First-principles data

r2SCAN gives monoclinic Au3YO6 (No. 15) a volume per atom of 13.5 Å3/atom.

r²SCAN+D4 predicts that monoclinic MoO2I2 (No. 15) has a volume per atom of 25.1 Å3/atom.

r2SCAN gives cubic RhMg3O6 (No. 206) a volume per atom of 10.5 Å3/atom.

r²SCAN+rVV10 predicts that tetragonal RuTi2O7 (No. 136) has a volume per atom of 11.1 Å3/atom.

r2SCAN gives tetragonal Ta5B3 (No. 140) a volume per atom of 13.2 Å3/atom.

r2SCAN gives tetragonal RuMn3Si (No. 129) a volume per atom of 13.4 Å3/atom.

r²SCAN+rVV10 gives monoclinic RuAlBiTe5 (No. 8) a volume per atom of 31.0 Å3/atom.

r²SCAN+U gives orthorhombic In2NiSrO5 (No. 55) a volume per atom of 12.6 Å3/atom.